Computed values

Within HSE06 ΔSCF on r2SCAN geometries, the Mg(B)–Si(B) pair in h-boron nitride (at the measured lattice, charge 0, atom: Mg with 4 N at 1.89 to 2.30 Å, part of the defect) (remark: such values missed their lab check, which had only other elements; the frozen core may make Mg's shifts 10 to 20% too large) is found to have a Mg 2p core-level binding energy shift relative to substitutional Mg on the B site in charge state -1 of 1.47 eV.